First-principles data

formula	space group	case	theory	remark	result
Mg4PtAgGe2	P-6m2, no. 187	-	PET-OMat-S (machine-learned potential)	-	second-order elastic constant C44 28.66 GPa; Hill-averaged Poisson ratio 0.325; polycrystalline longitudinal sound velocity 4.210 km s⁻¹; vt (polycrystal) 2.146 km s⁻¹; elastic-constant Debye temperature TD 268.4 K
Re2CoGa	F-43m	-	SevenNet-l3i5 (machine-learned potential)	-	enthalpy of formation 0.14 eV/atom
ordered AgAuSe0.5S0.5	Pm, no. 6	-	HSE06 hybrid DFT	doubtful: the cell and its end members may not have kept one structure	ΔH_mix relative to AgAuS (P21/m) and AgAuSe (P21/m) 3.026 meV atom⁻¹
Fe2Co3Sn	P-3m1, no. 164	-	HSEsol	-	vt (polycrystal) 3.404 km s⁻¹; elastic-constant Debye temperature TD 485.9 K
LaCuAu2	I4/mmm, no. 139	-	mBEEF	-	DOS within ~0.2 eV of EF 0.403 states/eV per atom; average band velocity magnitude at EF 6.841 10⁵ m/s
Co2HfSi2	I4/mmm, no. 139	-3% biaxial strain parallel to (100)	r²SCAN+SOC	-	DOS within ~0.2 eV of EF 0.467 states/eV per atom; ΔE vs. the undeformed cell 30.36 meV atom⁻¹; average in-plane normal stress (+ tensile, − compressive) -12.91 GPa
Ba2Al2O5	C2/m, no. 12	-	SevenNet-l3i5 (machine-learned potential)	-	lowest Γ-point phonon frequency excluding acoustic modes (imaginary reported as negative) 67.55 1/cm
tetragonal perovskite PbTiO3	-	[100] axis strained uniaxially by +1%	HSE06 hybrid DFT	-	calculated smallest direct gap 3.980 eV